| compound | symmetry | case | method | V/N [Å³ per atom] |
|---|---|---|---|---|
| rhombohedral Al3GaBAs5 | R3m | (0001) biaxial strain, ε = -0.75% | r2SCAN+D3(BJ)-ATM | 20.6 |
| tetragonal Zn2AgMgSe4 | I-42m | - | hybrid DFT (HSE06) | 24.7 |
| Zn3GaN4 | P-43m | - | BEEF-vdW | 12.3 |
| MgIrSb | F-43m | - | DFT-PBEsol | 19.9 |
| Ta2N | P-31m | - | DFT-PBEsol | 13.1 |
| CsLiHfF6 | P312 | - | DFT-PBEsol | 18.5 |
| cubic SnTi3 | Pm-3m | - | HSEsol | 17.3 |
| monoclinic Au2RbK3P2 | Pm | - | SevenNet-l3i5 (machine-learned potential) | 30.1 |
| Cd2Hg2SSe3 | Pm | - | r2SCAN+rVV10 | 28.0 |
| trigonal NaCsSeF6 | P312 | (0001) biaxial strain, ε = -2% | DFT (LDA) | 18.6 |
| orthorhombic Ti4N3 | Cmmm | -2.25% strain applied along the [010] axis | GFN1-xTB (tight binding) | 10.4 |
| hexagonal AlAuZr | P63/mmc | +3% strain applied along the [11-20] axis | hybrid DFT (HSE06) | 18.5 |
| tetragonal GeSi2 | I-4m2 | +2.4% strain applied along the [001] axis | Tersoff (force field) | 21.0 |
| orthorhombic NiPtSr | Imma | - | r2SCAN+rVV10 | 18.0 |
| CuAgMnSiTe4 | I-4 | - | DFT (r2SCAN) | 28.9 |
| rhombohedral AlCdSbSe | R3m | (0001) biaxial strain, ε = -3% | MS2 | 27.5 |